Simulation summary

Formula, Symmetry, Functional, Principal EFG component V_zz at the O site [×10²¹ V/m²], η_Q(O), O quadrupolar coupling magnitude [MHz], Highest NQR transition frequency for O [MHz], Principal EFG component V_zz at the S site [×10²¹ V/m²], η_Q(S)
Y2OS, P4/nmm, r2SCAN, 1.24, 0.00, 0.767, 0.230, 1.29, 0.00